First-principles data

Calculations on Ca2LiZn3Al4 (P-4m2) with MACE-MPA-0 (machine-learned potential) yield a bulk modulus of 49 GPa.
With r²SCAN+D3(BJ), we obtain for SiCl4 (I-43m, No. 217) (pressure: 1 GPa) a volume of 28.9 Å³/atom.
Calculations on SnLa (Cmcm, No. 63) ([100]–[010] shear strain: +4.5%) with PBEsol yield a density of states within about 0.2 eV of the Fermi level of 0.846 states/eV per atom, a mean Fermi velocity of 3.198 10⁵ m/s, an energy relative to the unstrained cell of 5.103 meV/atom and a shear stress of 1.170 GPa.
Calculations on Cs2RuI6 (Fm-3m) with MS2 yield a net moment of 0.22 μB/atom.
With HSE06, we obtain for Co2MnCrZr2 (Cmcm, No. 63) ((100) biaxial strain, ε = +3%) (remark: doubtful: it relaxed to a cell whose proportions differ from the given one's by over 8%) a volume of 17.7 Å³/atom.
Calculations on an isolated sheet of MgGe12 with r2SCAN yield an energy of formation of 0.61 eV/atom.
Calculations on Ni3N (P6_322, No. 182) ((10-10) biaxial strain, ε = +3%) with r2SCAN yield a density of states within about 0.2 eV of the Fermi level of 0.587 states/eV per atom, an energy relative to the unstrained cell of 15.26 meV/atom and a mean in-plane stress, positive in tension of 8.266 GPa.
Calculations on ZnPdY2O6 (R-3, No. 148) with SCAN+rVV10 yield a hole mass (harmonic mean over directions) of 1.775 m_e.
Calculations on Rh4Co (I4/m, No. 87) (using the IrRh4 cell parameters) with r2SCAN yield an elastic constant C13 of 168.6 GPa, an elastic constant C33 of 307.7 GPa, an elastic constant C44 of 141.7 GPa, a largest spin moment on one atom of 2.314 μB, a Poisson's ratio (Hill average) of 0.276 and a longitudinal speed of sound in a polycrystal of 5.377 km/s.
With PBEsol, we obtain for Hf6AlGaN2 (Amm2) (-0.8% uniaxial strain along [001]) a density of states within about 0.2 eV of the Fermi level of 0.468 states/eV per atom, an energy relative to the unstrained cell of 0.607 meV/atom and a uniaxial stress, positive in tension of -1.490 GPa.
Calculations on Ca2Ge4Se3S3 (P2/m, No. 10) with LDA yield a transverse speed of sound in a polycrystal of 3.194 km/s and an elastic Debye temperature of 379.7 K.
With r²SCAN+rVV10, we obtain for ReMo3Se4Te4 (Pm, No. 6) (+0.5% [010] uniaxial strain) a density of states within about 0.4 eV of the Fermi level of 0.280 states/eV per atom, an energy relative to the unstrained cell of 0.269 meV/atom and a uniaxial stress, positive in tension of 0.549 GPa.